First-principles data

HSE06 hybrid DFT run on alpha-lithium boron nitride finished: εs = 16.5
r2SCAN meta-GGA run on Th2Si [#140] finished: atomic volume = 27.3 Å^3/atom
Boltzmann equation in PET-OMAD, on a structure that the potential relaxed and DFT didn't run on Cs2BaCdSb2 [#26], temperature: 300 finished: directionally averaged lattice contribution to the thermal conductivity at room temperature (MLFF + BTE) = 0.45 W m⁻¹ K⁻¹, largest principal value of the lattice thermal conductivity tensor at room temperature (machine learning interatomic potential, phonon BTE) = 0.59 W m⁻¹ K⁻¹, Boltzmann-transport lattice thermal conductivity κl along the poorest-conducting direction at room temperature from a machine-learned force field = 0.28 W m⁻¹ K⁻¹, ratio of maximum to minimum directional lattice thermal conductivity at room temperature from the Boltzmann transport equation with a machine learning interatomic potential = 2.07, mean phonon thermal conductivity κph at room temperature for isotopically pure material (Boltzmann transport, machine-learned force field) = 0.45 W m⁻¹ K⁻¹, average fractional linewidth Γ/ω at room temperature from the phonon BTE with an ML potential = 4.4 %
r2SCAN meta-GGA run on Nb2AlB2 [#127] finished: ρ = 6.53 g/cm³, cohesive energy = 6.33 eV atom⁻¹, density of states at the Fermi level = 0.674 per eV per atom